Computed values

As measured, unstrained GaAs (F-43m) has a hole mass of 0.5 m_e (averaged). According to MS2, wurtzite GaAs (ε_biax = +3% in the (112̄0) plane) (remark: doubtful: the gap is so narrow that the bands may be inverted) has a hole mass (harmonic mean over directions) of 0.064 m_e.

According to PBEsol, orthorhombic RhGe (Pnma) (sheared by +2.25% between the [010] and [001] axes) has a density of states within about 0.2 eV of the Fermi level of 0.451 states/eV per atom, an energy relative to the unstrained cell of 1.937 meV/atom and a shear stress of 1.850 GPa.

At the WC level, hexagonal Sr₂FeCuP₂ (P6̄m2) (remark: not the ground state) shows a net magnetic moment of 0.4 μB per atom.

At the r²SCAN level, triclinic YScTl₂Se₄ (P1̄) (ordered variant in P2/m) shows a volume of 28 Å³ per atom.